Calculated properties

* cubic magnesium nickel oxide Mg₃NiO₄ (No. 221), transition: Néel: HSE06 fit to orders MFA antiferromagnetic ordering temperature T_N by total-energy mapping with the HSE06 hybrid functional 481 K, θCW (HSE06, fit to magnetic configurations) -546 K, magnon bandwidth from HSE06 energy mapping 123 meV, magnon speed from a fit to HSE06 energies of magnetic configurations 45.0 km s⁻¹